Ag4Gd3Si6 in #139; PBE+U; unit-cell edge length a 4.098 Å; unit cell dimension c 30.15 Å
Cu2NiZr2F14 in C2/m; PBE+U; unit-cell edge length a 8.985 Å; b-axis length 6.452 Å; unit cell dimension c 9.143 Å; interaxial angle β in the conventional cell 92.80 deg